Computed values

Within WC, LaRhPd2Al4 (R-3m) is found to have a density of states within about 0.4 eV of the Fermi level of 0.491 states/eV per atom.
Within GAM, CuAuGe$_4$P$_4$ (P2/c, monoclinic) is found to have a volume of 20.7 Å³/atom.
The (110) face of yttrium copper silicide Y$_3$Cu$_4$Si$_2$ (C2/m, monoclinic) (7.6 Å film) was studied in r2SCAN, where its work function equals 3.92 eV.
A sheet of Ti$_2$Te$_2$P (R-3m, rhombohedral) (2 layers) was studied in r²SCAN+rVV10, where its work function equals 5.07 eV.